First-principles data

formula; symmetry; system; functional; remark; result; observed
Al2 As1 In2 P1 Sb2; No. 42; +2% uniaxial strain along [100], other dimensions held; r²SCAN+D3(BJ); -; calculated band gap 0.7 eV; -
Cu1 Mg1 Pt1 Ti1; No. 216; -; r2SCAN; -; formation energy -0.6 eV per atom; -
Al2 As1 Sb1; No. 156; -; r2SCAN; -; volume 26 Å³ per atom; -
MnSe2; P-3m1; on the lattice of MnS2; LAK; -; net magnetic moment 1.0 μB per atom; MnSe2 (P-3m1): saturation moment per atom = 1.3 μB (monolayer, film, approximate, MBE-grown on GaSe-seeded GaAs)
Mg1 Si2 W2; No. 127; -; PBEsol; -; lowest optical phonon at the zone centre (negative if imaginary) 108.7 cm⁻¹; -
P2 Zn1; No. 98; -; optB88-vdW; doubtful: it includes the strain energy of another functional's geometry; formation energy -0.2 eV per atom; P2 Zn1 (phase not stated): formation enthalpy = -101.7 kJ/mol (298 K, relative to white phosphorus)
Fe1 Rh1 Si2; No. 123; on the lattice of FeCoSi2; MACE-MPA-0 (machine-learned potential); without LO-TO splitting; highest zone-center phonon frequency 502 cm⁻¹; -
Ba1 Ca1 Ge4 Ni2 Ru2; No. 21; -; MACE-MPA-0 (machine-learned potential); -; formation energy -0.5 eV per atom; -